{"compound": "K1 Nb1 O2", "space_group": "R-3m", "method": "r2SCAN with spin-orbit coupling", "r2SCAN+SOC band gap [eV]": 1.57}
{"compound": "Cd1 Ra1 Si1 Te4", "space_group": "I-4", "method": "r2SCAN with spin-orbit coupling", "r2SCAN+SOC band gap [eV]": 0.76}
{"compound": "C1 O6 Si1 Sr2", "space_group": "P2_1", "method": "r2SCAN with spin-orbit coupling", "r2SCAN+SOC band gap [eV]": 5.63}
{"compound": "ordered Cs0.75Li0.25Pb", "space_group": "R3m", "method": "r2SCAN with spin-orbit coupling", "r2SCAN+SOC band gap [eV]": 0.80}
{"compound": "Bi1 La1 S3", "space_group": "Pnma", "method": "r2SCAN with spin-orbit coupling", "r2SCAN+SOC band gap [eV]": 1.24}
{"compound": "BaCaIrH5", "space_group": "P4/nmm", "method": "r2SCAN with spin-orbit coupling", "r2SCAN+SOC band gap [eV]": 0.55}
{"compound": "Al5 Au1 Po8", "space_group": "P-42m", "method": "r2SCAN with spin-orbit coupling", "r2SCAN+SOC band gap [eV]": 0.00}
{"compound": "Ag2 Bi1 Sb1 Se4", "space_group": "Imma", "method": "r2SCAN with spin-orbit coupling", "r2SCAN+SOC band gap [eV]": 0.29}